First-principles data

Within DFT-r2SCAN, CuAu2Zn in Fm-3m is found to have a density of 14.46 g/cm^3, a decomposition energy ΔEd (compound minus competing phases) of -6 meV/atom, a cohesive energy per atom of 3.18 eV per atom and a D(EF) of 0.27 per eV per atom.
Within the Bethe-Salpeter equation (on r2SCAN's bands), Sr4H4I3Br in Pmm2 is found to have a S1 exciton binding energy (BSE) of 0.342 eV.